Calculated properties

ordered Sr0.5Ca0.5ZrO3 in Imm2, #44 | DFT (PBE) (remark: doubtful) | hole mass (harmonic mean over directions) 2.217 m_e
α-quartz SiO2 | DFT (PBEsol) (remark: doubtful) | hole mass (harmonic mean over directions) 3.477 m_e